Simulation summary

* SrAg$_2$GeS$_2$Se$_2$ (space group P1): evGW@r2SCAN calculated E$_g$ 1.29 eV
* 36H-carborundum, +4.5% shear deformation between [0001] and [11-20]: PBEsol calculated E$_g$ 1.44 eV [experiment: unstrained SiC (phase not stated): band gap 2.3 eV (298 K, one of two polymorphs)]
* Ba$_2$Ca$_2$Hg$_2$AsPBi$_2$ (space group Cm): r2SCAN0 calculated E$_g$ 1.03 eV
* C$_{10}$H$_8$N$_6$ (space group P2$_1$/c): HSE06+D3 calculated E$_g$ 4.04 eV
* In$_3$AlAs$_2$Sb$_2$ (space group P-4m2), under uniaxial strain of +2.4% in the [100] direction: B3PW91 calculated E$_g$ 0.65 eV
* BaPbAg$_2$Te$_2$F$_2$ (space group P4mm): HSE06 calculated E$_g$ 1.82 eV
* Fe3Co (space group Cmmm): SCAN calculated E$_g$ 0.00 eV
* C$_{28}$H$_{14}$Cl$_2$N$_4$ (space group P-1), +1.5% isotropic strain within the (001) plane: CAM-B3LYP (remark: doubtful: the k-mesh, or the interpolation on it, may be too coarse) calculated E$_g$ 1.66 eV